[rev-vdW-DF2] Si (001) (2×1 phase, H-capped elsewhere), band of the bend of SiH bonded to Ge and two Si (2 modes per cell) at the reacting site after the step Cl* + H* → HCl(g) (with one atom from each of two neighbouring top atoms that aren't dimerised (SiH-Cl and GeH-H); each site atom also has an outer H), 2.4 nm² surface cell (remark: the product may have lower forms): harmonic wavenumber (intensity-weighted mean) = 592 cm-1
[GGA-PBEsol] bare β-Si3N4(0001), band of the rock of CH3 bonded to N (mixed with the rock of CH3 bonded to C; the 3rd highest in wavenumber of 3 such; 3 modes per cell) at the reacting site after the step Hf(NEtMe)4 → Hf(NEtMe)3* + NEtMe*, 1.5 nm² cell (remark: such values missed their lab check in r2SCAN+rVV10; the product may have lower forms): harmonic wavenumber (intensity-weighted mean) = 1035 cm-1
[RPBE at r2SCAN's lattice] monoclinic HfO2 in P21/c, Mg on Hf's site next to interstitial H, charge -1, C1 symmetry, local vibrational mode: the 2nd highest of 3, a bend or wag of H across its bond to O: harmonic wavenumber = 1215 cm-1
[r2SCAN+rVV10] a-SiO2 surface at a coverage of 4.1 OH/nm², band of the rock of CH3 bonded to N (mixed with the rock of CH3 bonded to C; the higher in wavenumber of 2 such; 2 modes per cell) at the reacting site after the step O-H* + O-Hf(NEtMe)3* → (O)2Hf(NEtMe)2* + HNEtMe (earlier: Hf(NEtMe)4 binds at O-H and loses NEtMe as HNEtMe), 1.5 nm² surface cell (remark: such values missed their lab check in r2SCAN+rVV10; one small patch, and a learned potential made the glass; the product may have lower forms): harmonic wavenumber (intensity-weighted mean) = 1245 cm-1
[r²SCAN] cubic Y2O3 in #206, Si substitutional on Y, charge +1, C2 symmetry, local vibrational mode: the 4th highest of 4 (remark: its lab check passed, but had no case like this): harmonic wavenumber = 723 cm-1, harmonic wavenumber (³⁰Si in place of ²⁸Si at the defect's Si) = 720 cm-1
[ωB97X-D3(BJ)] gaseous SOF⁺, singlet, cation of: fluorooxosulfur: harmonic wavenumber (mode 1 of 3 in ascending order) = 470 cm-1, harmonic wavenumber (mode 2 of 3 in ascending order) = 983 cm-1, harmonic wavenumber (mode 3 of 3 in ascending order) = 1486 cm-1
[r²SCAN] 3C-SiC in F-43m, C on Si's site, 3C polytype, charge 0, Td symmetry, local vibrational mode: the 2nd highest of 2, 3-fold degenerate, in a phonon gap (remark: its lab check passed, but had no case like this): harmonic wavenumber = 685 cm-1, harmonic wavenumber (¹³C in place of ¹²C at the defect's C) = 681 cm-1
[GGA-PBEsol] Ge(100)-(2×1), with one OH and one H on each dimer, and every OH on the same side of the row, band of the skeletal bend at Mo bonded to Cl and three O (the higher in wavenumber of 2 such; one mode per cell) at the reacting site after the step O-H* + MoO2Cl2 → O-MoO2Cl* + HCl, 1.3 nm² cell (remark: the product may have lower forms): harmonic wavenumber = 356 cm-1